Calculated properties

DFT (r2SCAN) predicts that the complex formed by a hydrogen interstitial and substitutional indium on the gallium site in wurtzite gallium(III) nitride (charge -1, Cs symmetry, atom: the defect's H, with 2 Ga and 1 In as neighbours) has a maximum eigenvalue of the atom's 3×3 on-site Hessian block (all other atoms frozen) of 8.23 eV/Å², a middle eigenvalue of the on-site force-constant matrix with all other atoms held fixed of 6.72 eV/Å², a smallest eigenvalue of the on-site force-constant matrix with all other atoms held fixed of 5.10 eV/Å² and a harmonic zero-point energy difference (H minus D) of 72 meV.

DFT (r2SCAN) predicts that Mg on Si's site in diamond cubic Si [Fd-3m] (charge +1, Td symmetry, atom: the defect's Mg, with 4 Si as neighbours) has a maximum eigenvalue of the atom's 3×3 on-site Hessian block (all other atoms frozen) of 5.53 eV/Å², a middle eigenvalue of the on-site force-constant matrix with all other atoms held fixed of 5.50 eV/Å² and a smallest eigenvalue of the on-site force-constant matrix with all other atoms held fixed of 4.95 eV/Å².

DFT (r2SCAN) predicts that the complex formed by substitutional germanium and substitutional boron in diamond (carbon) (charge +1, C3v symmetry, atom: the defect's B, with 3 C and 1 Ge as neighbours) has a maximum eigenvalue of the atom's 3×3 on-site Hessian block (all other atoms frozen) of 43.2 eV/Å², a middle eigenvalue of the on-site force-constant matrix with all other atoms held fixed of 42.6 eV/Å² and a smallest eigenvalue of the on-site force-constant matrix with all other atoms held fixed of 27.8 eV/Å².

DFT (r2SCAN) gives an aluminum self-interstitial in wurtzite aluminium nitride (charge +1, Cs symmetry, atom: the defect's Al, with 3 N and 6 Al as neighbours) a maximum eigenvalue of the atom's 3×3 on-site Hessian block (all other atoms frozen) of 31.4 eV/Å², a middle eigenvalue of the on-site force-constant matrix with all other atoms held fixed of 25.8 eV/Å² and a smallest eigenvalue of the on-site force-constant matrix with all other atoms held fixed of 23.1 eV/Å².

DFT (r2SCAN) predicts that As on Ga's site next to O on As's site in zinc-blende GaAs [F-43m] (charge -1, Cs symmetry, atom: the defect's O, with 2 Ga as neighbours) (remark: may depend on the cell's size and k-points) has a maximum eigenvalue of the atom's 3×3 on-site Hessian block (all other atoms frozen) of 20.7 eV/Å², a middle eigenvalue of the on-site force-constant matrix with all other atoms held fixed of 5.41 eV/Å² and a smallest eigenvalue of the on-site force-constant matrix with all other atoms held fixed of 2.39 eV/Å².

DFT (r2SCAN) gives N on O's site next to interstitial H in MgO [Fm-3m] (charge 0, C3v symmetry, atom: the defect's N, with 1 H and 6 Mg as neighbours) a maximum eigenvalue of the atom's 3×3 on-site Hessian block (all other atoms frozen) of 52.6 eV/Å², a middle eigenvalue of the on-site force-constant matrix with all other atoms held fixed of 13.3 eV/Å² and a smallest eigenvalue of the on-site force-constant matrix with all other atoms held fixed of 13.3 eV/Å².

DFT (r2SCAN) gives interstitial H next to interstitial H in anatase TiO2 [I41/amd] (charge +2, C2h symmetry, atom: the other of the defect's two H, with 1 O as neighbours) a maximum eigenvalue of the atom's 3×3 on-site Hessian block (all other atoms frozen) of 44.6 eV/Å², a middle eigenvalue of the on-site force-constant matrix with all other atoms held fixed of 3.05 eV/Å², a smallest eigenvalue of the on-site force-constant matrix with all other atoms held fixed of 2.06 eV/Å² and a harmonic zero-point energy difference (H minus D) of 90 meV.

DFT (r2SCAN) predicts that the complex formed by a hydrogen interstitial and substitutional carbon on the oxygen site in α-quartz silicon dioxide [#154] (charge -1, C1 symmetry, atom: the defect's H, with 1 C as neighbours) has a maximum eigenvalue of the atom's 3×3 on-site Hessian block (all other atoms frozen) of 35.0 eV/Å², a middle eigenvalue of the on-site force-constant matrix with all other atoms held fixed of 3.15 eV/Å², a smallest eigenvalue of the on-site force-constant matrix with all other atoms held fixed of 0.64 eV/Å² and a harmonic zero-point energy difference (H minus D) of 77 meV.

DFT (r2SCAN) predicts that a hydrogen interstitial in 4H-carborundum [#186] (4H polytype, charge -1, C3v symmetry, atom: the defect's H, with 4 Si and 3 C as neighbours) has a maximum eigenvalue of the atom's 3×3 on-site Hessian block (all other atoms frozen) of 7.93 eV/Å², a middle eigenvalue of the on-site force-constant matrix with all other atoms held fixed of 7.62 eV/Å², a smallest eigenvalue of the on-site force-constant matrix with all other atoms held fixed of 7.52 eV/Å² and a harmonic zero-point energy difference (H minus D) of 78 meV.

DFT (r2SCAN) gives the complex formed by substitutional carbon on the nitrogen site and substitutional beryllium on the boron site in c-boron nitride (charge 0, C3v symmetry, atom: the defect's Be, with 3 N and 1 C as neighbours) a maximum eigenvalue of the atom's 3×3 on-site Hessian block (all other atoms frozen) of 28.4 eV/Å², a middle eigenvalue of the on-site force-constant matrix with all other atoms held fixed of 27.2 eV/Å² and a smallest eigenvalue of the on-site force-constant matrix with all other atoms held fixed of 9.08 eV/Å².

DFT (r2SCAN) gives the complex formed by substitutional magnesium on the silicon site and substitutional magnesium on the silicon site in β-trisilicon tetranitride [#176] (charge -2, C1 symmetry, atom: the defect's Mg, with 4 N as neighbours) (remark: the defect has a further local mode, which wasn't calculated; further local modes may be missing) a maximum eigenvalue of the atom's 3×3 on-site Hessian block (all other atoms frozen) of 24.6 eV/Å², a middle eigenvalue of the on-site force-constant matrix with all other atoms held fixed of 18.2 eV/Å² and a smallest eigenvalue of the on-site force-constant matrix with all other atoms held fixed of 11.4 eV/Å².

DFT (r2SCAN) predicts that Si on Hf's site next to interstitial Cu in monoclinic HfO2 [P21/c] (charge -1, C1 symmetry, atom: the defect's Si, with 3 O and 1 Cu as neighbours) has a maximum eigenvalue of the atom's 3×3 on-site Hessian block (all other atoms frozen) of 36.5 eV/Å², a middle eigenvalue of the on-site force-constant matrix with all other atoms held fixed of 27.5 eV/Å² and a smallest eigenvalue of the on-site force-constant matrix with all other atoms held fixed of 22.3 eV/Å².